Q: What does HSE06@PBE give for HfZrO4 (space group I41/a) (+3% biaxial strain in the (001) plane)?
A: The calculated energy band gap is 5.7 eV.

Task: estimate the PBE+D3 result for ordered Hg₀.₅Cd₀.₅Se₀.₅Te₀.₅ (space group Amm2, No. 38).
Answer: calculated energy band gap 0.0 eV